First-principles data

| Crystal | Symmetry | System | Theory | Remark | Result |
|---|---|---|---|---|---|
| reaction 1/2 [IrCl3]2(g) + 1/2 B2H6(g) → Ir(s) + BCl3(g) + 3/2 H2(g) | - | - | optB88-vdW//rev-vdW-DF2 | this method missed its lab check, putting depositions too far uphill | electronic reaction energy -3.15 eV; reaction free energy with each gas at 1 bar (200 °C) -4.15 eV; reaction free energy with each gas at 1 bar (300 °C) -4.32 eV; reaction free energy with each gas at 1 bar (400 °C) -4.49 eV |
| pristine tungsten (110) substrate | - | F atom (bonded to 3 W of the surface; one of 2 alike) of reacted ClF3 (split into Cl (on W) and 3 × F (on W)), surface coverage 0.88 nm⁻² | PBEsol ΔSCF on r2SCAN+rVV10 geometries | its lab check passed, but had no case like this; other products may be lower | core-level F 1s binding energy (from the Fermi level, calibrated to one measured line) 684.87 eV |
| dissociative ionization of gas-phase SnCl3(O2CH) by electron impact to give SnCl2(O2CH)⁺ + Cl + 2e⁻ | - | - | PBE0-D3(BJ)//ωB97X-D3(BJ) | not checked against measurements | thermochemical threshold energy at 0 K 11.38 eV |
| InGaZnO4 (R3m) with Hf on 11.1% of the Zn sites (1.4×10²¹ cm⁻³) | - | crystal with Ga and Zn in separate layers, periodic array of neutral dopants, at the undoped r2SCAN lattice, no spin-orbit coupling | HSE06 on r2SCAN geometries | this method missed its lab check | Fermi level above the valence band edge 4.827 eV; rise of the absorption edge 1.839 eV; optical effective mass of the electrons 0.596 m_e; unscreened plasma energy 2.51 eV |
| m-Hf0.5Zr0.5O2 (-111) slab in vacuum (P21/c, 8 cation layers) | - | Hf and Zr ordered in alternating planes, 4 × (O → 2 F) per face per 44 Å² surface cell | PBEsol on r2SCAN+rVV10 geometries | not checked against measurements | surface energy (mean of both faces, relative to the crystal and free HF and H2O at 0 K) -0.9 J/m²; energy relative to the bulk monoclinic (P21/c) phase and free HF and H2O at 0 K -163.0 meV per cation; energy change from the bare film (per O replaced by 2 F, taking up HF and giving off H2O, negative if favorable) -1.424 eV; magnitude of the difference between its faces' vacuum levels 0.27 eV |
| m-HfO2 (110) slab in vacuum (P21/c, 8 cation layers) | - | surface loading of 3 NH3 for every 38 Å² of each face | LDA on r2SCAN+rVV10 geometries | not checked against measurements; some molecules are loosely bound and turn easily; sensitive to the arrangement of H | magnitude of the difference between its faces' vacuum levels 0.01 eV |
| hafnon (hafnium silicate) | - | P_{Si} defect, total magnetic moment 0 μB for q = -1 and 1 μB for q = -2 | DFT-r2SCAN | it has rearranged away from the named sites; one charge is never the lowest (negative U); one charge would lose its carrier to a band | mass-weighted displacement ΔQ between the charge states (-1/-2) 3.87 amu^½ Å; largest displacement of an atom between the charge states (-1/-2) 0.46 Å |
| gas-phase reaction Sn(NEt2)2 → SnH(NEt2) + EtN=CHMe | - | - | CCSD(T)//PBE0-D3(BJ) | not checked against measurements | activation enthalpy at 298 K (one step) 121.5 kJ/mol |
| the aqueous cleavage of the Si-O bond of SiF3-OSi(OH)2F (a cluster model of SiO2) by OH⁻ | - | 3 further explicit waters, etchant at 1 mol/L, associative path | PBE0-D3(BJ)/SMD//B3LYP-D4 | this method missed its lab check | Gibbs energy barrier at 25 °C (largest rise from the reactants or any minimum reached first) 69.2 kJ/mol; log10 of the Eyring rate per bond in s⁻¹ (25 °C, 1 mol/L of etchant) 0.7 |
| ZnInGaO4 (indium gallium zinc oxide) | R3m, rhombohedral | Si_{Ga} defect, ordered structure, +1 charge state, defect concentration 1×10²⁰ cm⁻³, 300 K, RTA, electron-phonon scattering neglected | HSE06 (partly with r2SCAN force constants) + T-matrix and Boltzmann transport | the same calculation in r2SCAN missed its lab check on dopants that give free carriers; the defect's scattering is probably a little low; the real, disordered material conducts heat much less well | phonon frequency (below which 50% of the heat is carried) 1.8 THz; phonon mean free path (below which 50% of the heat is carried) 180 nm |
| gaseous SiH(NiPr2) | - | name: (diisopropylamido)hydridosilicon | PBE0-D3(BJ)//ωB97X-D3(BJ) | not checked against measurements; more diffuse functions might bind the anion more | adiabatic electron affinity 0.20 eV; anion vertical detachment energy 0.24 eV |
| pristine RuAl(110) | - | surface Al atom (bonded to 6 Ru and 3 Al, and to O of the adsorbate; 0.1 Å above the adsorbate-free surface's top heavy atom) beside intact adsorbed COS, surface coverage 1.00 nm⁻² | r2SCAN ΔSCF on r2SCAN+rVV10 geometries | its lab check passed, but had no case like this; its calibration, in a metal, may not carry over; at best metastable, as a reacted form is lower | core-level Al 2p3/2 binding energy (from the Fermi level, calibrated to one measured line) 72.42 eV |
| H-passivated Si(001)-(2×1) with −3.0% biaxial in-plane strain | - | reaction GeH4(g) + H* → GeH3* + H2(g) (exchange with a surface group; the two bonds swap partners) at a surface Si atom, 2.22 nm² surface cell | r2SCAN+rVV10 | not checked against measurements | adsorption energy before reaction (negative if bound) -0.16 eV; reaction energy (from the separated reactants to the separated products) -0.29 eV; reaction energy (from the separated reactants to the adsorbed products, before desorption) -0.33 eV; desorption energy of the gaseous product 0.04 eV |
| exchange reaction MoCl5(g) + Si2H6(g) → MoHCl4(g) + SiH3SiH2Cl(g) | - | - | ωB97M-V//ωB97X-D3(BJ) | - | Eckart tunneling factor at the highest transition state (100 °C) 1; Eckart tunneling factor at the highest transition state (200 °C) 1; Eckart tunneling factor at the highest transition state (300 °C) 1; Eckart tunneling factor at the highest transition state (400 °C) 1 |
| Cu | Fm-3m | free-standing 0.57 nm diameter [111] nanowire, 14 atoms per repeat, 300 K, current along the wire | DFT-r2SCAN | not checked against measurements | ballistic conductance (Fermi level shifted by -0.2 eV) 3.83 G₀; ballistic conductance (Fermi level shifted by -0.1 eV) 2.75 G₀; ballistic conductance (Fermi level shifted by +0.1 eV) 2.10 G₀; ballistic conductance (Fermi level shifted by +0.2 eV) 2.92 G₀ |
| beta-silicon nitride | P63/m, hexagonal | C_{Si}–C_{N} pair, charge +1, C1 symmetry, local vibrational mode: the highest of 4, in a phonon gap | RPBE at r2SCAN's lattice | its lab check passed, but had no case like this; the structure may be metastable in r2SCAN | harmonic wavenumber (84-site cell, one k-point) 810 cm-1 |
| otherwise H-covered Si(001)-2×1 with rebonded SB steps | - | reaction AsH3(g) → AsH2* + H* (dissociative adsorption; AsH2 goes to the Si atom and H to the Ge atom) at two neighbouring rebonded atoms at a step's foot (bare Si and bare Ge), 4.73 nm² cell | r2SCAN+rVV10 | not checked against measurements | adsorption energy before reaction (negative if bound) -0.87 eV; reaction energy (from the separated reactants to the product) -2.41 eV |
| Sc-doped rocksalt AlN with 12.5% of the cation sites substituted | - | zero pressure, one Al42Sc6N48 SQS | DFT (LDA) | the same calculation in r2SCAN+rVV10 missed its lab check | energy relative to the wurtzite phase 120.9 meV per formula unit |
| BaLiGe2 | Pnma, orthorhombic | structure optimized with r2SCAN, axes chosen so that c > a > b | LAK | - | ballistic conductance per area (across the (001) plane) 0.0556 ×10¹⁵ S/m²; ballistic conductance per area (across the (100) plane) 0.271 ×10¹⁵ S/m²; ballistic conductance per area (across the (010) plane) 0.231 ×10¹⁵ S/m²; ballistic conductance per area (across the (110) plane) 0.226 ×10¹⁵ S/m²; ballistic conductance per area (across the (101) plane) 0.231 ×10¹⁵ S/m²; ballistic conductance per area (across the (011) plane) 0.216 ×10¹⁵ S/m² |
| alpha-quartz SiO2 | P3221 | As on O's site, in its lowest form at each charge | DFT-HSE06 | the spin is unsure; not checked against measurements | lowest principal value of the elastic dipole (positive if it expands the crystal) (charge +1, Fermi level at the valence band top) -4.2 eV; middle principal value of the elastic dipole (positive if it expands the crystal) (charge +1, Fermi level at the valence band top) 4.0 eV; highest principal value of the elastic dipole (positive if it expands the crystal) (charge +1, Fermi level at the valence band top) 9.9 eV |
| GaN (gallium nitride) | - | P_{N} defect, total magnetic moment 1 μB for q = +1 and 0 μB for q = 0 | HISS | such values missed their lab check | relaxation energy (charge +1, from the geometry of charge 0) 0.44 eV; Huang Rhys factor (charge +1, from the geometry of charge 0) 9.7; effective phonon energy (charge +1, along the +1/0 configuration coordinate) 36 meV; relaxation energy (charge 0, from the geometry of charge +1) 0.57 eV; Huang Rhys factor (charge 0, from the geometry of charge +1) 11; effective phonon energy (charge 0, along the +1/0 configuration coordinate) 44 meV |
| Dy-substituted rutile TiO2 (16-f.u. supercell, 2 Dy_Ti, 1 oxygen vacancy) | - | lowest in energy of the arrangements tried, relaxed to σij = 0, P1 space group, indexed on the ideal rutile cell with a ≤ b | r2SCAN+rVV10 | not checked against measurements; the rutile cell is partly reconstructed; the rutile cell can't hold a distortion that may lower it; the cell is polar, so this may be a frozen ferroelectric's response; undoped rutile TiO2 comes out much too soft; includes local shifts around the defects | ionic polarization from formal charges 11.8 μC/cm² |
| AlN (aluminum nitride) | - | Na_{i} defect, at the global minimum of its migration energy profile | DFT-HSE06 | depends on the cell's size; not checked against measurements | relaxation volume (charge +1, Fermi level at the valence band top) 9.8 Å³; relaxation volume (charge +1, Fermi level at the conduction band bottom) 16.8 Å³ |
| α-alumina | R-3c, rhombohedral | Ba_{Al} defect, off-centre Ba configuration, q = -1, n_def = 1 × 10^20 cm^-3, phonon–electron scattering omitted, directional avg. | PBEsol (partly with r2SCAN force constants) + T-matrix and Boltzmann transport | the same calculation in r2SCAN missed its lab check on dopants that give free carriers; the defect's scattering is probably a little low | reduction of the lattice thermal conductivity at 300 K 34 %; added thermal resistivity at 300 K 14 m K/kW |
| Al(Me-amd)(C2H5)2* → Al(Me-amd)(C2H5)* + C2H5* on the Al/Sc-terminated Al3Sc(111) surface | - | Me-amd: N,N'-dimethylacetamidinate | rev-vdW-DF2 | this method puts whole depositions too far uphill | reaction energy (each species adsorbed separately) -0.28 eV |
| O–Ag pair (neutral atoms, isolated) | - | lowest electronic state found, relative to the separated-atom limit | scalar-relativistic r2SCAN | not checked against measurements | interaction energy (0.5 Å apart) 759.4 eV; interaction energy (0.6 Å apart) 412.7 eV; interaction energy (0.7 Å apart) 232.4 eV; interaction energy (0.8 Å apart) 136.4 eV; interaction energy (0.9 Å apart) 82.22 eV; interaction energy (1 Å apart) 49.86 eV |
| gas-phase electron-impact dissociative ionization AlCl3(AsH3) + e⁻ → AsH3⁺ + AlCl3 + 2e⁻ | - | - | PBE0-D3(BJ)//ωB97X-D3(BJ) | not checked against measurements | thermochemical threshold energy at 0 K 10.41 eV |
| gas-phase dissociative ionization e⁻ + Fe(CO)4(CNMe) → Fe(CO)4⁺ + CNMe + 2 e⁻ | - | CNMe: methyl isocyanide | r2SCAN-D4//ωB97X-D3(BJ) | the double hybrid and the other functionals disagree; a ground state's spin is unsure | thermochemical threshold energy at 0 K 9.81 eV |
| gaseous ZrClI | - | name: chloroiodozirconium | binary-encounter-Bethe (BEB) theory on Hartree-Fock orbitals with an ωB97M-V threshold | not checked against measurements; its ionization threshold is unsure; Hartree-Fock's electronic state may differ from DFT's | total electron-impact ionization cross section at 50 eV 13.2 Å²; total electron-impact ionization cross section at 70 eV 13.2 Å²; total electron-impact ionization cross section at 100 eV 12.2 Å²; total electron-impact ionization cross section at 200 eV 9.13 Å²; total electron-impact ionization cross section at 500 eV 5.13 Å²; total electron-impact ionization cross section at 1000 eV 3.05 Å² |
| gas-phase dissociation SiH3(NMe2)⁺ → SiH3⁺ + NMe2 | - | - | ωB97M-V//ωB97X-D3(BJ) | not checked against measurements | dissociation energy at 0 K 3.74 eV |
| post-reactive complex for RuF5 + BH3 → RuHF4 + BH2F (ligand exchange, gas phase) | - | S = 3/2 | ωB97M-V//ωB97X-D3(BJ) | not checked against measurements | enthalpy at 298 K relative to the separated reactants -256.6 kJ/mol |
| electron-induced loss of a singly charged chlorine cation from gas-phase PtOCl leaving neutral PtO and 2 free electrons | - | - | B2GP-PLYP-D3(BJ)//ωB97X-D3(BJ) | not checked against measurements; a ground state's spin is unsure | thermochemical threshold energy at 0 K 15.94 eV |